Simulation summary

polar orthorhombic (Pca21) HfO2 with Y on 6.25% of the cation sites, Sc on 6.25% of the cation sites and compensating vacancies on 3.12% of the O sites, stress-free, one quasi-random Hf28Y2Sc2O62 cell / hybrid DFT (HSE06) (remark: not checked against measurements) / isotropic aggregate bulk modulus, (K_V + K_R)/2 210 GPa / VRH shear modulus 101 GPa
tetragonal (P42/nmc) ZrO2 with Gd on 6.25% of the cation sites and compensating vacancies on 1.56% of the O sites, stress-free, one quasi-random Zr30Gd2O63 cell / r2SCAN+rVV10 (remark: not checked against measurements) / isotropic aggregate bulk modulus, (K_V + K_R)/2 193 GPa / VRH shear modulus 76 GPa